Computed values

Crystal & Space group & System & Functional & Remark & Result \\
\hline
(100) NbTi₃ surface & I4/mmm & 3.9 Å thick & PBEsol & - & average nearest-neighbor distance ⟨dNN⟩ 2.645 Å; film thickness (nucleus to nucleus) 1.937 Å; shortest interatomic distance 2.628 Å \\
Co₂AlBe & Fm3̄m & - & PBEsol & - & bulk modulus K 201 GPa \\
(110) Pt₂FeMo surface & P4/mmm & 3.8 Å thick & PBE & doubtful & spin polarization near EF -25.67 % \\
SnTiS₄ & P3̄m1 & neutral S vacancy defect (next to 3 Ti), cell size N_atoms = 24 & PBE+D3(BJ) & - & net spin magnetic moment per cell 1.931 μ_B; max. atomic spin moment ms 0.426 μ_B \\
Mn3Sn & - & (0001) film, about 8 Å thick, with Ti for the outermost Mn & vdW-DF-C09 & doubtful & density of states N(E) averaged over approximately EF ± 0.2 eV 0.978 states/eV per atom; spin polarization near EF -1.10 %; max. atomic spin moment ms 1.782 μ_B \\
(101̄0) YLaO₃ surface & R32 & 6.9 Å thick & WC & doubtful: it includes the strain energy of another functional's geometry & γ_surf 0.99 J/m^2 \\
V₂Mn₂O₇ & C2/m & P-for-O substitution (4-fold site), substitution level 1/21 & PBEsol & - & lattice parameter a 6.325 Å; b lattice parameter 8.597 Å; lattice parameter c 5.075 Å; mean nearest-neighbor distance dNN of the dopant site 2.275 Å; change in average atomic volume 1.957 % \\
SnGe2 & P-3m1 & neutral Sn-on-Ge antisite (next to 4 Ge), 24-atom cell & LDA & - & density of states N(E) averaged over approximately EF ± 0.4 eV 0.055 states/eV per atom \\
WNbSe₄ & Cm & 2D form, 1-layer-thick film & optB88-vdW & doubtful: it includes the strain energy of another functional's geometry & enthalpy of formation -0.57 eV/atom \\
In₆Se₅S & Cm & 2D form, 1-layer-thick film & PBE0@PBE & doubtful & electron affinity 3.87 eV \\
AlGaSc₂O₆ & R3 & neutral Sc vacancy defect (site 2 of 2), 40-atom simulation cell, with respect to the elemental phases & LDA & doubtful: it includes the strain energy of another functional's geometry & ΔEf 13.47 eV \\
CuLaSbO & P4/nmm & - & MACE-MPA-0 (machine-learned potential) & - & enthalpy of formation -1.77 eV/atom \\